Calculated properties

1. α-cristobalite SiO₂(101) at a coverage of 4.9 NH₂ nm⁻², band of the symmetric N-H stretch of hydrogen-bonded NH2 bonded to Si (one mode per cell) at the reacting site after the step N-H* + Hf(NEtMe)4 → N-Hf(NEtMe)3* + HNEtMe, 1.6 nm² supercell: r²SCAN+rVV10 (remark: not checked against measurements; one of several forms of this termination; the product may have lower forms) infrared intensity (per cell, field normal to the surface) 66 km/mol
2. Mo(CH3NCH2)(N(CH3)2)3 adsorbed on Mo(111): r²SCAN+rVV10//rev-vdW-DF2 (remark: the same calculation in rev-vdW-DF2 missed its lab check; some starts fell apart, so it may be short-lived) formation energy (against Mo(s), CH4(g), NH3(g) and H2(g)) 5.69 eV
3. rutile TiO2 with 2 Al for Ti and 2 Cl for O in 8 formula units, lowest arrangement found, stress-free, space group Cm: DFT-PBEsol (remark: not checked against measurements) calculated band gap 2.3 eV
4. CH₃F on Si-terminated MnP-type RhSi(011), axes b < a < c: RPBE//rev-vdW-DF2 (remark: the same calculation in rev-vdW-DF2 missed its lab check) adsorption energy (negative if bound) 0.09 eV, formation energy (against CH4(g), HF(g) and H2(g)) 1.30 eV